DFT results

DFT-PBEsol run on LaMnPt [Pnma] finished: net spin moment = 0.00 μ_B/atom
r2SCAN+U run on Ni2O3 [C2/m] finished: net spin moment = 0.60 μ_B/atom
DFT (r2SCAN) run on GeSe4Zn2 [Fd-3m] finished: net spin moment = 0.00 μ_B/atom
DFT (r2SCAN) run on Ag4K2Se3 [C2/m] finished: net spin moment = 0.00 μ_B/atom
DFT (r2SCAN) run on WFe4CoAl4 [P4/nmm] finished: net spin moment = 0.00 μ_B/atom
r2SCAN+rVV10 run on CoCsO2 [Cmcm] finished: net spin moment = 0.00 μ_B/atom
r2SCAN+rVV10 run on NiTa2Se2S3 [Cmcm] finished: net spin moment = 0.00 μ_B/atom
DFT (r2SCAN) run on Sc2TcO5 [P1] finished: net spin moment = 0.00 μ_B/atom